* CCo2Ge2La2 in C2/m, monoclinic: r²SCAN mean Bader charge (La) 1.53 e, mean Bader charge (Co) -0.10 e, mean Bader charge (Ge) -0.81 e, mean Bader charge (C) -1.25 e
* AuBaCuGe2 in I-4m2, tetragonal: r²SCAN mean Bader basin volume (Ba) 24.8 Å³, mean Bader basin volume (Cu) 16.2 Å³, mean Bader basin volume (Au) 24.1 Å³, mean Bader basin volume (Ge) 21.2 Å³
* La3Ni4Zn4 in Immm: r²SCAN mean Bader charge (La) 1.32 e, mean Bader charge (Ni) -0.80 e, mean Bader charge (Zn) -0.19 e
* BrCl6Rb in C2/m, monoclinic: r2SCAN+rVV10 distance to the next valence band 0.00 eV
* Y2Ta2C3 in C2/m: r²SCAN electrons per atom (filled shells, Y 4d) 2.0, electrons per atom (filled shells, Ta 5d) 3.7, electrons per atom (filled shells, C 2p) 3.3, band centre from the Fermi level (filled shells, C 2p) -3.26 eV
* BaRh2AsP in Cmcm: r²SCAN reflectance (450 nm) 35 %, reflectance (550 nm) 37 %, reflectance (633 nm) 40 %, reflectance (650 nm) 42 %
* CHfSeTi in P-3m1, trigonal: r²SCAN mean Bader basin volume (Hf) 12.3 Å³, mean Bader basin volume (Ti) 9.4 Å³, mean Bader basin volume (C) 14.5 Å³, mean Bader basin volume (Se) 22.5 Å³
* In6IrSb2 in P-62m, hexagonal: r2SCAN+rVV10 nearest neighbours (Ir–In) 2.81 Å, nearest neighbours (In–Sb) 3.02 Å
* Ni2Zn3Zr2 in C2/m, monoclinic: r²SCAN states at the Fermi level 0.50 per eV per atom
* MgO8V4 in Cm, monoclinic: r2SCAN+U shifted to the HSE06 gap theoretical onset above band gap 0.48 eV, onset of direct absorption at 10 per μm 1.90 eV, direct absorption at 589 nm 19 per μm, efficiency of an ideal solar cell 0.5 μm thick by direct absorption 19.0 %
* Cs3Dy2TmSe6 in C2/m: r2SCAN+rVV10 (remark: 4f levels left out) theoretical band gap 2.1 eV
* Ba5Ge2Te2 in Cmce, orthorhombic: r2SCAN+rVV10 elastic constant (C11) 62.7 GPa, elastic constant (C12) 16.1 GPa, elastic constant (C13) 16.1 GPa, elastic constant (C22) 60.6 GPa, elastic constant (C23) 20.5 GPa, elastic constant (C33) 59.2 GPa
* Ba8Ca2Mg in C2/m, monoclinic: r²SCAN bulk over shear modulus 1.64, longitudinal sound speed 2.41 km/s, transverse sound speed 1.40 km/s, mean sound speed 1.55 km/s, Debye temperature 120 K, minimum lattice thermal conductivity 0.20 W/(m K)
* IrRu2Sc3 in P4/mmm, tetragonal: r²SCAN volume 16 Å³/atom
* ordered BeSn0.5Si0.5P2 in I-4, tetragonal: HSE06 theoretical least direct gap 1.91 eV, theoretical band gap with spin-orbit coupling 1.60 eV, theoretical least direct gap with spin-orbit coupling 1.88 eV
* MgWPt6 in Fm-3m: r²SCAN reflectance (450 nm) 67 %, reflectance (550 nm) 64 %, reflectance (633 nm) 63 %, reflectance (650 nm) 63 %
* Na4Ac3NpS8 in R-3m: r2SCAN+rVV10 electrons per atom (filled shells, Ac 6d) 1.8, electrons per atom (filled shells, Ac 5f) 0.5, band centre from the valence band top (filled shells, Ac 5f) -2.99 eV, electrons per atom (filled shells, Np 6d) 1.9, electrons per atom (filled shells, Np 5f) 4.2, band centre from the valence band top (filled shells, Np 5f) -0.31 eV
* CNiY in P42/mmc, tetragonal: r²SCAN colour CIELAB (L*) 72, colour CIELAB (a*) -2, colour CIELAB (b*) 1, colour CIELAB (C*) 3
* Y2GeO4(CO3) in P-1: r²SCAN bulk over shear modulus 2.35, longitudinal sound speed 6.57 km/s, transverse sound speed 3.43 km/s, mean sound speed 3.84 km/s, Debye temperature 500 K, minimum lattice thermal conductivity 1.4 W/(m K)
* Ag6Al6Sc in Immm, orthorhombic: r²SCAN resistivity times mean free path along worst axis 27.1 ×10⁻¹⁶ Ω m²
* Al3Pd4Ti in R-3m, rhombohedral: r²SCAN mean Bader charge (Ti) 1.52 e, mean Bader charge (Pd) -1.65 e, mean Bader charge (Al) 1.69 e
* orthorhombic GaO5ScSr2: r²SCAN field gradient Vzz (Sr) 5.19 ×10²¹ V/m², field gradient's asymmetry (Sr) 0.60, quadrupole coupling size (Sr) 38.2 MHz, highest NQR line (Sr) 6.18 MHz, field gradient Vzz (Sc) 6.35 ×10²¹ V/m², field gradient's asymmetry (Sc) 0.31
* Br6Na5Tl in C2/m, monoclinic: r2SCAN+rVV10 volume 28 Å³/atom
* MnFe3O5 in Cmcm: r2SCAN+U elastic constant (C44) 72.7 GPa, elastic constant (C55) 32.4 GPa, elastic constant (C66) 55.0 GPa